- rhombohedral Co₃Ga₄ (R-3m), (0001) surface, slab thickness = 6.4 Å: LDA E_vac − EF 4.77 eV
- orthorhombic Sc₂S₃ (Fddd), Na substitutional on Sc (site 1 of 2), 1 in every 16 substituted: r2SCAN+D3(BJ) (remark: doubtful: the moment doesn't fit the electron count, so bands are partly filled on this k-mesh) total spin magnetic moment of the cell 1.168 μB, max. atomic spin moment ms 0.208 μB